{"formula": "CoSi₂ (cobalt disilicide)", "sg": "Fm-3m, #225", "case": "cleavage along a (111) plane doped with Cu at Co sites, C1 fluorite type, Cu density 2.05 nm⁻² (1/4 planar primitive cells), cell kept neutral, split between atomic planes 1.53 Å apart, Si as the outermost layer on each side, Cu ending up on the relaxed post-cleavage surface", "xc": "r²SCAN", "vacuum work function (of the face with Cu) [eV]": 5.1}